Calculated properties

crystal; symmetry; functional; V/N [Å^3/atom]
orthorhombic Pu₂CuSrN₄; Cmcm; DFT-r2SCAN; 14.6